r²SCAN gives Sr6Rh2Au (P-31m) an interband ε2 at 0.5 eV of 32, an interband ε2 at 0.75 eV of 28, an interband ε2 at 1 eV of 29, an interband ε2 at 1.25 eV of 20, an interband ε2 at 1.5 eV of 16 and an interband ε2 at 2 eV of 9.9.
r²SCAN gives Nb2Pt3 (Immm) an interband ε2 at 0.5 eV of 50, an interband ε2 at 0.75 eV of 36, an interband ε2 at 1 eV of 35, an interband ε2 at 1.25 eV of 28, an interband ε2 at 1.5 eV of 25 and an interband ε2 at 2 eV of 21.
r²SCAN predicts that ScCu5Al7 (Imm2) has an interband ε2 at 3 eV of 22 and an interband ε2 at 5 eV of 7.0.
r²SCAN predicts that MgPd7As2Te2 (I4/mmm) has an interband ε2 at 3 eV of 8.7 and an interband ε2 at 5 eV of 4.0.